Simulation summary

Q: What does rev-vdW-DF2 on r2SCAN+rVV10 geometries give for one Hf atom on free-standing monolayer GaSe with one Se vacancy in the upper face (remark: not checked against measurements; a trap on the path costs more to leave; from below, a trap on the path costs more to leave; the highest hop lies on one face, not in the crossing; assumes that the spin changes freely; leaving the opening costs more)?
A: The penetration barrier from above, relative to the landing site is 2.15 eV and the through-sheet diffusion barrier from below, starting at the landing site is 0.13 eV.